Simulation summary

DFT-LDA run on In4B2As3P3 (space group P1) (remark: doubtful: it includes the strain energy of another functional's geometry) finished: enthalpy of mixing ΔH_mix from the Imm2 end members In2BAs3 and In2BP3 = -18.37 meV per atom